DFT results

Rb3W2Cl9 (P63/mmc) / HSEsol / formation enthalpy: -1.46 eV per atom [measured: Rb3W2Cl9 (phase not stated): formation enthalpy -2477 kJ/mol (298 K, combustion and solution calorimetry)]
SrCa4O5 (R-3m) / HSE06 / theoretical E<sub>g</sub>^dir: 5.41 eV / mass density: 3.77 g/cm³ / formation energy ΔE<sub>cp</sub> relative to the most competing phases: 17 meV atom⁻¹
BiOF (R-3m) / PBE / formation enthalpy: -1.79 eV per atom
U<sub>2</sub>Os<sub>3</sub>Si (P6<sub>3</sub>/mmc, hexagonal) / r2SCAN (remark: the magnetic order is undecided) / net spin moment: 0.44 Bohr magnetons per atom